Calculated properties

Crystal; Symmetry; Case; Functional; Result
CsAcTe2; P63/mmc; -; DFT-HSE06; "length of lattice vector a 4.889 Å; unit cell dimension c 17.90 Å; density ρ 5.512 g/cc; mean nearest-neighbour (NN) spacing 3.485 Å"
orthorhombic HfZr₂CoNi₂Al₃; Amm2; ε_biax = -1% in the (001) plane; DFT-r2SCAN; "length of lattice vector a 3.476 Å; unit-cell parameter b 11.64 Å; unit cell dimension c 6.887 Å; density ρ 7.369 g/cc; mean nearest-neighbour (NN) spacing 2.544 Å; minimum first-shell distance around Al 2.408 Å"